a free-standing (-111) film of 6 cation layers cut from monoclinic (P21/c) Hf0.5Zr0.5O2 (Hf and Zr in alternate planes, bare, doped with 1 Be for Hf and 1 O vacancy per 44 Å² cell, dopants in the second cation layer) was studied in LDA on r2SCAN+rVV10 geometries (remark: not checked against measurements; includes a move of the O vacancy to the surface), where its E_sol per Be (wurtzite BeO → monoclinic HfO₂) equals 2.455 eV per Be and its dopant-induced shift in the vacuum-level step ΔE_vac (dopant side minus far side) equals -0.24 eV.
Within r2SCAN+rVV10, a freestanding (1̄11)-oriented monoclinic ZrO₂ (P21/c) thin film with a thickness of 6 cation layers (1 substitutional Be (Zr site, second cation layer) and 1 V_O per 44 Å² supercell, clean slab) (remark: not checked against measurements; includes a lasting rearrangement of the host; includes a move of the O vacancy to the surface) is found to have an E_sol per Be (wurtzite BeO → monoclinic ZrO₂) of 2.458 eV per Be and a dopant-induced shift in the vacuum-level step ΔE_vac (dopant side minus far side) of -0.26 eV.